Q: What does HISS give for intermetallic MgYScAu2 (space group I-4m2)?
A: The density of states within about 0.2 eV of the Fermi level is 0.621 states/eV per atom.

Task: estimate the r²SCAN result for Fr2PtH2 (francium platinum hydride) (space group I4/mmm).
Answer: volume 27.8 Å³/atom

Q: What does r²SCAN give for InGa4N4Sb (space group Cm)?
A: The density of states within about 0.4 eV of the Fermi level is 0.108 states/eV per atom.

Task: estimate the GGA-PBEsol result for Cd2Sn2As2BiSb (space group C2).
Answer: volume 31.6 Å³/atom

Task: estimate the r²SCAN result for intermetallic VCuAl (space group I4mm).
Answer: resistivity from phonons at 300 K (in the basal plane) 21.61 μΩ cm, resistivity from phonons at 300 K (along c) 49.07 μΩ cm, electron-phonon coupling constant λ 0.313 and electrons' mean free path at 300 K 5.622 nm

Q: What does TASK give for InAl3SbAs3 (space group Pm)?
A: The calculated band gap is 1.71 eV.

Task: estimate the PBEsol+D3(BJ) result for InSb3STe2Se3 (space group Cm) (remark: doubtful: it includes the strain energy of another functional's geometry).
Answer: energy of mixing from InSb3STe5 and InSb3SSe5 in the Cm structure -3.181 meV/atom

Q: What does LDA give for intermetallic Ta2AuAl (space group P4/mmm)?
A: The energy of formation is -0.19 eV/atom.

Task: estimate the PET-OMat-S (machine-learned potential) result for zinc-blende cadmium sulphide (-1% uniaxial strain along [001]).
Answer: energy relative to the unstrained cell 0.206 meV/atom and uniaxial stress, positive in tension -0.267 GPa

Q: What does HSE06+D3(BJ) give for tantalum disulfide (space group R-3m) (-2.4% biaxial strain in the (0001) plane, other dimensions held)?
A: The density of states within about 0.2 eV of the Fermi level is 0.356 states/eV per atom, the mean Fermi velocity is 7.148 10⁵ m/s, the energy relative to the unstrained cell is 16.90 meV/atom and the mean in-plane stress, positive in tension is -6.358 GPa.

Q: What does PET-OMat-S (machine-learned potential) give for MgWPt2 (space group P4/mmm)?
A: The lowest optical phonon at the zone centre (negative if imaginary) is 90.70 cm⁻¹.

Task: estimate the r²SCAN result for ScRh2NiB (scandium rhodium nickel boride) (space group P4/mmm) (-1.5% biaxial strain in the (110) plane).
Answer: lattice constant a 4.096 Å, lattice constant c 3.799 Å, density 8.349 g/cm³, mean distance to the nearest neighbour 2.138 Å, shortest distance from B to its first shell of neighbours 1.899 Å and longest distance from B to its first shell of neighbours 2.048 Å

Task: estimate the PET-OMat-S (machine-learned potential) result for Al2B3N5 (space group I-4m2) (at 2 GPa).
Answer: volume 7.6 Å³/atom

Task: estimate the LDA result for TiCu2Al (space group Fm-3m).
Answer: density of states within about 0.2 eV of the Fermi level 0.405 states/eV per atom and mean Fermi velocity 5.142 10⁵ m/s

Q: What does HSEsol give for intermetallic Nb2ReZn (space group P4/mmm)?
A: The calculated band gap is 0.00 eV.

Q: What does r²SCAN give for SrCu2O3 (strontium copper oxide) (space group Pmmn) (-0.5% uniaxial strain along [001]) (remark: doubtful: the result may have an error that comes from the set-up or the analysis; without LO-TO splitting)?
A: The top optical phonon is 595 cm-1.